DFT results

Hg4S3Te (I-42m) was studied in DFT-PBE, where its volume equals 30 Å³ per atom.